{"compound": "tetragonal Cd15 Ge8 P32 Pb1 Si8", "space_group": "No. 81", "method": "HSE", "net spin moment [μ_B/atom]": 0.00}
{"compound": "cubic Pt7 Zn5 Zr4", "space_group": "No. 215", "method": "r²SCAN+rVV10", "net spin moment [μ_B/atom]": 0.00}
{"compound": "orthorhombic O3 Te1", "space_group": "No. 62", "method": "r²SCAN+rVV10", "net spin moment [μ_B/atom]": 0.00}
{"compound": "cubic Ga1 Mn4 S4 Se4", "space_group": "No. 216", "method": "r²SCAN+rVV10", "net spin moment [μ_B/atom]": 1.15}
{"compound": "cubic I2 O6 Zn1", "space_group": "No. 205", "method": "r²SCAN", "net spin moment [μ_B/atom]": 0.00}
{"compound": "Sc2Hf6N9", "space_group": "P-31m", "method": "r²SCAN", "net spin moment [μ_B/atom]": 0.00}
{"compound": "hexagonal O2 Sc2 Se1", "space_group": "No. 194", "method": "r²SCAN+rVV10", "net spin moment [μ_B/atom]": 0.00}
{"compound": "tetragonal Ge2 La1 Ru2", "space_group": "No. 139", "method": "GGA-PBEsol", "net spin moment [μ_B/atom]": 0.00}
{"compound": "cubic Au7 Ir1 Mg8 Sn8", "space_group": "No. 216", "method": "r²SCAN", "net spin moment [μ_B/atom]": 0.00}
{"compound": "orthorhombic Pt1 Th1 Y2", "space_group": "No. 62", "method": "r²SCAN", "remark": "the magnetic order is undecided", "net spin moment [μ_B/atom]": 0.18}
{"compound": "monoclinic Cd1 H12 Mg3 Na4", "space_group": "No. 14", "method": "r²SCAN", "net spin moment [μ_B/atom]": 0.00}
{"compound": "IrPt5Zn3Al3", "space_group": "P3m1", "method": "MS2", "net spin moment [μ_B/atom]": 0.00}